DFT results

Bi3 Mg3 Zr2 (P63/mcm), (11-20) surface plane; r2SCAN+rVV10; work function 3.61 eV
Hf1 Si2 Ta3 (Fmm2), (100) surface plane; DFT (r2SCAN); work function 4.52 eV
Co3 Sn4 (C2/m), (510) surface plane; DFT (r2SCAN); work function 4.41 eV
O3 Sr1 Ta1 (Pnma), (101) surface plane; DFT (r2SCAN); work function 2.82 eV
La1 P1 Pt1 (P-6m2), (11-21) surface plane; DFT (r2SCAN); work function 3.14 eV
O1 Ru3 Tc1 (P-3m1), (0001) surface plane; DFT (r2SCAN); work function 7.00 eV
Ba1 Cu4 La1 (P6/mmm), (10-12) surface plane; DFT (r2SCAN); work function 2.82 eV
hexagonal Ni2In, (11-23) surface plane, spin-paired calculation; DFT (r2SCAN); work function 4.37 eV
Ru1 Tm3 (Pnma), (021) surface plane; DFT (r2SCAN); work function 3.02 eV
Ge1 Si1 V1 (P4/nmm), (001) surface plane; DFT (r2SCAN); work function 4.22 eV
B1 N1 Ti3 (Cmcm), (011) surface plane; DFT (PBEsol); work function 3.77 eV
Co5 Ge1 (P-3m1), (01-12) surface plane; DFT (r2SCAN); work function 4.78 eV
Hf3 O4 Zr9 (R32), (01-12) surface plane; DFT (r2SCAN); work function 3.13 eV
Rh3In5GaTe (Fmm2), (010) surface; DFT (r2SCAN); work function 4.06 eV
Ba2 Cu2 Ga1 (Immm), (100) surface plane; DFT (PBEsol); work function 1.96 eV
Pd3 Zr1 (P63/mmc), (10-13) surface plane; DFT (r2SCAN); work function 4.31 eV